Simulation summary

silicon nitride wet-etch step in which water, aided by H3PO4, cleaves the Si-N bond of the model cluster Si(NH2)F2-NHSiH3 in aqueous solution, 3 extra explicit H2O, [etchant] = 1 M, associative pathway
functional: LC-ωPBE-D3(BJ)/SMD//B3LYP-D4
remark: this method missed its lab check
Gibbs free energy change ΔG from the free reactants to the 7th intermediate (adduct) at 25 °C: -64.3 kJ/mol
Gibbs energy of the eighth transition state relative to the separated reactants (Si-N breaks, 25 °C): -10.8 kJ/mol
Gibbs free energy of the product complex relative to the separated reactants at 25 °C: -66.8 kJ/mol

Si–N bond cleavage by F⁻ in the silicon nitride cluster model Si(NH2)2F-NHSiH3 in aqueous solution, 6 extra explicit H2O, [etchant] = 1 M, associative pathway
functional: PBE0-D3(BJ)/SMD//B3LYP-D4
remark: this method missed its lab check
Gibbs free energy change ΔG from the free reactants to the 7th intermediate (adduct) at 25 °C: 28.2 kJ/mol
Gibbs energy of the eighth transition state relative to the separated reactants (H transfer, 25 °C): 31.3 kJ/mol
Gibbs energy of the eighth intermediate relative to the separated reactants (adduct, 25 °C): 35.6 kJ/mol
Gibbs free energy of the product complex relative to the separated reactants at 25 °C: -20.8 kJ/mol